DFT results

When MnPtGa (F-43m) is calculated with r2SCAN meta-GGA, the crystallographic density D_x is 10.01 g/cc, the E_coh is 4.47 eV/atom and the total DOS at the Fermi energy is 0.427 per eV per atom.

When Na2PtPb (P63/mmc) is calculated with DFT (PBEsol), the crystallographic density D_x is 8.11 g/cc and the total DOS at the Fermi energy is 0.48 per eV per atom.

We ran r2SCAN meta-GGA on Pa4UOs3 (Im-3m) and found that its crystallographic density D_x is 17.66 g/cc, its energy relative to competing phases is 236 meV atom⁻¹, its E_coh is 7.05 eV/atom and its total DOS at the Fermi energy is 1.44 per eV per atom.

We ran r2SCAN meta-GGA on CsK2AuO2 (Pnma) and found that its crystallographic density D_x is 5.12 g/cc, its energy relative to competing phases is -10 meV atom⁻¹ and its E_coh is 3.08 eV/atom.

We ran r²SCAN+rVV10 on SrN (C2/m) (no spin) and found that its crystallographic density D_x is 4.00 g/cc, its E_coh is 4.07 eV/atom and its total DOS at the Fermi energy is 0.505 per eV per atom.

We ran r2SCAN meta-GGA on Na5GdO4 (Pmmn) and found that its crystallographic density D_x is 3.45 g/cc, its energy relative to competing phases is 73 meV atom⁻¹ and its E_coh is 4.00 eV/atom.

We ran r2SCAN meta-GGA on BaPa2O6 (R-3m) and found that its crystallographic density D_x is 8.58 g/cc and its E_coh is 7.23 eV/atom.

When SnP7 (P-3) is calculated with r2SCAN meta-GGA, the crystallographic density D_x is 2.62 g/cc and the E_coh is 3.34 eV/atom.